DFT results

Within r2SCAN meta-GGA, Ge1 Se1 Sn2 Te2(11-20) [P3m1] (4.3-Å-thick slab) is found to have an electron affinity of 3.81 eV.
zirconium titanate(100) [I-4m2] (5.8-Å-thick slab) was studied in HSE06 hybrid DFT, where its electron affinity equals 3.38 eV.